Computed values

| Formula | Space group | Case | Functional | Remark | Result |
|---|---|---|---|---|---|
| C54-titanium disilicide | - | (001) biaxial strain, ε = +2.4% | PBEsol | - | average DOS within approximately ±0.2 eV of the Fermi level 0.373 states/eV per atom |
| Hf2ZrS6 | - | sheet, +2% biaxial strain in its plane | rev-vdW-DF2 | - | valence band maximum below the vacuum level 6.7 eV |
| NaAg2PS4 | I-42m | - | r2SCAN | - | calculated band gap 2.1 eV |
| trigonal Pb3Zn3S5Te | P3m1, No. 156 | constrained to the Cd3Zn3S5Te lattice | PBE | - | calculated band gap 0.7 eV |
| W6Co2Ni4B | Fd-3m | - | PBE | - | mean atomic volume 13 Å³ per atom |
| hexagonal TbMn4Ni | P-62m, No. 189 | - | PBE | - | ΔH_f 0.2 eV/atom |
| rhombohedral AlFe3O6 | R3, No. 146 | - | HSE06 | - | calculated band gap 3.1 eV |
| AgNaCl2 | R-3m | - | PBEsol | - | electron effective mass 0.34 m_e |
| gallium telluride (GaTe) | - | sheet, in-plane ε_xx = ε_yy = +3% | r2SCAN | - | energy difference ΔE with respect to the unstrained lattice 14.61 meV per atom; mean in-plane 2D stress (positive = tensile) 2.150 N/m |
| Ti2SnO6 | C2 | -1% biaxial strain in the (001) plane | r2SCAN | doubtful | hole eff. mass (directional harmonic avg.) 3.503 m_e |
| CdPbSSe | R3m | +1.6% biaxial strain in the (0001) plane, other dimensions held | PBEsol | - | average distance from each atom to its closest neighbor 2.841 Å; smallest first-neighbour distance of selenium 2.863 Å; largest Se–ligand distance in the first coordination shell 3.031 Å |
| orthorhombic indium(I) iodide (InI) | Cmcm, No. 63 | -1.6% axial strain in the [010] direction | r²SCAN+D3(BJ) | - | electron effective mass 0.25 m_e |
| trigonal Si2GeSn | P3m1, No. 156 | +2.25% axial strain in the [11-20] direction | LDA | - | energy difference ΔE with respect to the unstrained lattice 4.398 meV per atom; applied uniaxial stress (σ > 0 for tension) 2.579 GPa |
| SrPd2Ge2 | I4/mmm | at 8 GPa | r2SCAN | - | mean atomic volume 18 Å³ per atom |
| orthorhombic Bi4O4Cl3Br | Amm2, No. 38 | (001) biaxial strain, ε = +3% | HSE06@PBE | - | calculated band gap 3.3 eV |
| GeSb2S4 | - | sheet | rev-vdW-DF2 | doubtful: the gap is so narrow that the bands may be crossed or inverted | calculated band gap 0.1 eV |
| GeHfCSn | R3m | - | r2SCAN | - | ΔH_f 0.4 eV/atom |
| trigonal Al3P2As | P3m1, No. 156 | - | PBEsol | without LO-TO splitting | ω_max(Γ) 434 cm⁻¹ |
| Mo3ReS5Se3 | P3m1 | - | HSE06 | - | net spin moment 0.1 Bohr magnetons per atom |
| cubic Lu2ZnS4 | Fd-3m, No. 227 | - | PBEsol | - | mean atomic volume 22 Å³ per atom |
| orthorhombic VWSe4 | Cmmm, No. 65 | - | PBEsol | - | calculated band gap 0.0 eV |
| In2GaSe4 | - | sheet, in-plane ε_xx = ε_yy = +3% | RPBE | - | average DOS within approximately ±0.2 eV of the Fermi level 0.413 states/eV per atom |
| tetragonal TaRuCoAl | P4mm, No. 99 | - | PBEsol | - | lowest zone-centre optic mode frequency (negative when imaginary) 142.8 cm⁻¹ |
| orthorhombic InAg3O2 | Cmme, No. 67 | under 4 GPa pressure | PBEsol | - | mean atomic volume 16 Å³ per atom |
| TaTi2PtSi4 | Pmmm | - | PBEsol | - | mean atomic volume 15 Å³ per atom |
| tetragonal AgInFe2Te4 | I-42m, No. 121 | (001) biaxial strain, ε = -0.75% | PBEsol | - | length of lattice vector a 6.094 Å; lattice parameter c 12.36 Å; calculated density 6.115 g/cm³; ε_zz (z normal to the (001) plane) 1.151 % |
| GaAl4P4As | R3m | at 8 GPa | r2SCAN | - | lowest zone-centre optic mode frequency (negative when imaginary) 57.30 cm⁻¹; mean electronic dielectric constant ε_∞ 7.782; polarization-averaged long-wavelength refractive index 2.790; Δn (n_e − n_o) -0.004 |
| tetragonal SrBaTi2O6 | P4/mmm, No. 123 | - | PBEsol | - | length of lattice vector a 3.931 Å; lattice parameter c 7.859 Å; calculated density 5.697 g/cm³; average distance from each atom to its closest neighbor 2.117 Å; smallest first-neighbour distance of barium 2.780 Å; largest Ba–ligand distance in the first coordination shell 2.822 Å |
| rhombohedral Zr2CN | R-3m, No. 166 | +1% biaxial strain in (0001), no Poisson relaxation | LAK | - | average DOS within approximately ±0.2 eV of the Fermi level 0.236 states/eV per atom; average v_F 8.650 10⁵ m/s |
| trigonal ScLuAl2O6 | P-3m1, No. 164 | - | PBEsol | - | calculated E_g (direct) 3.986 eV |
| trigonal Al2PSb | P3m1, No. 156 | uniaxial ε_[11-20] = -3%, ε_⊥ = 0 | CHGNet 0.3.0 (machine-learned potential) | - | energy difference ΔE with respect to the unstrained lattice 5.833 meV per atom; applied uniaxial stress (σ > 0 for tension) -2.445 GPa |
| CdZn3O4 | Cm | - | PBEsol | - | smallest first-neighbour distance of cadmium 2.150 Å; largest Cd–ligand distance in the first coordination shell 2.193 Å |